## CaInN (P4/nmm)
r²SCAN+rVV10 results
ΔH_f: -0.73 eV atom⁻¹